Q: What does r2SCAN+rVV10 give for the (0 1 0) face of TiTe5 [Cmcm]?
A: The workfunction is 4.52 eV.

Q: What does r2SCAN+rVV10 give for the (2 2 1) face of Hf2NbIn [Cmcm]?
A: The workfunction is 4.36 eV.

Task: estimate the r2SCAN+rVV10 result for the (2 1 0) face of Pr2Ga [Pnma].
Answer: workfunction 3.29 eV

Q: What does DFT-r2SCAN give for the (1 0 0) face of Sc4Pt2In5 [Pbam]?
A: The workfunction is 4.19 eV.